Calculated properties

Zr2Ir [I4/mcm], +1.5% shear strain between [100] and [001] by DFT (r2SCAN) => density of states within about 0.2 eV of the Fermi level 0.984 states/eV per atom, energy relative to the unstrained cell 0.615 meV/atom, shear stress 0.623 GPa
ordered Al0.5In0.5Pt [Cmcm] by mBEEF => density of states within about 0.2 eV of the Fermi level 0.246 states/eV per atom
ZrIrP [P-62m] by vdW-DF3-opt1 => density of states within about 0.2 eV of the Fermi level 0.700 states/eV per atom
Cu2VS4 [P-42m], under biaxial strain of +1.6% in the (001) plane by mBEEF => density of states within about 0.2 eV of the Fermi level 0.797 states/eV per atom
Ti6HfAl [P-6m2], -0.5% biaxial strain in the (0001) plane by mBEEF => density of states within about 0.2 eV of the Fermi level 0.812 states/eV per atom, energy relative to the unstrained cell 0.989 meV/atom, mean in-plane stress, positive in tension -1.068 GPa
ordered In0.5Al0.5Si [P4/mmm] by r2SCAN-L => density of states within about 0.2 eV of the Fermi level 0.440 states/eV per atom, mean Fermi velocity 9.289 10⁵ m/s
Sr2CuO3 [Immm], [001] axis strained uniaxially by +2% by MS1 => density of states within about 0.2 eV of the Fermi level 0.120 states/eV per atom, energy relative to the unstrained cell 2.374 meV/atom, uniaxial stress, positive in tension 2.809 GPa
VWC [P31m], at the lattice parameters of TiWC by DFT (r2SCAN) => density of states within about 0.2 eV of the Fermi level 0.550 states/eV per atom